Computed values

[r²SCAN+rVV10] TlAgMoS₄ (100) surface (No. 82): surface energy σ = 0.19 J/m2
[r²SCAN+rVV10] PtSb₄Si₄Te₁₁ (101) surface (No. 1): surface energy σ = 0.26 J/m2
[DFT-r2SCAN] Zn₃Fe₂GeS₈ (100) surface (No. 7) (remark: perhaps lowered by a distortion): surface energy σ = 0.55 J/m2
[DFT-r2SCAN] La₂MgMn₂P₂N₂ (103) surface (No. 139): surface energy σ = 1.05 J/m2
[DFT-r2SCAN] Hf₂Ni₉Ge (001) surface (No. 123), no spin: surface energy σ = 2.32 J/m2
[r²SCAN+U] MnFeF₅ (10-2) surface (No. 15): surface energy σ = 0.47 J/m2
[DFT-r2SCAN] spinel Y₂MgTe₄ (100) surface, another cut (remark: may be polar): surface energy σ = 0.52 J/m2
[DFT-r2SCAN] Mn4OsIr2Ga (I4/mmm), (110) surface: surface energy σ = 2.32 J/m2
[DFT-r2SCAN] wurtzite BeTe (11-20) surface: surface energy σ = 0.40 J/m2
[r²SCAN+rVV10] Cu₃CdAs₄ (213) surface (No. 121) (remark: perhaps lowered by a distortion): surface energy σ = 0.12 J/m2
[DFT-r2SCAN] FePd₆Au (001) surface (No. 141): surface energy σ = 1.65 J/m2
[DFT-r2SCAN] ScTi₄Co₃Pd₁₂ (100) surface (No. 99): surface energy σ = 2.06 J/m2
[DFT-r2SCAN] MgBe₁₂C₅N₂ (01-18) surface (No. 166): surface energy σ = 1.41 J/m2
[DFT-r2SCAN] YScO₂ (0001) surface (No. 166): surface energy σ = 1.33 J/m2
[r²SCAN+rVV10] Fr₄SnTe₄ (110) surface (No. 121): surface energy σ = 0.26 J/m2
[r²SCAN+rVV10] Cr2Se2S (Pbcn), (210) surface: surface energy σ = 0.98 J/m2
[DFT-r2SCAN] Fe₄AlGeO₈ (201) surface (No. 198) (remark: may be polar): surface energy σ = 1.11 J/m2
[DFT-r2SCAN] TaMn₂Fe₆ (121) surface (No. 44): surface energy σ = 2.47 J/m2
[r²SCAN+rVV10] tetragonal WO₃ (001) surface (No. 130): surface energy σ = 0.53 J/m2
[DFT-r2SCAN] NaFePd₆ (100) surface (No. 225): surface energy σ = 1.44 J/m2
[DFT-r2SCAN] Ti₂(CN₂)₃ (02-21) surface (No. 167): surface energy σ = 0.57 J/m2
[r²SCAN+rVV10] LiGaO₂ (101) surface (No. 122): surface energy σ = 1.62 J/m2
[DFT-r2SCAN] V₃O₇ (11-1) surface (No. 15): surface energy σ = 0.41 J/m2
[DFT-r2SCAN] ScAuGe (100) surface (No. 216): surface energy σ = 1.30 J/m2